[PBE+D3(BJ)] Ga3P3H2 (space group R3m), sheet, 2 layers (remark: doubtful): electron affinity = 2.20 eV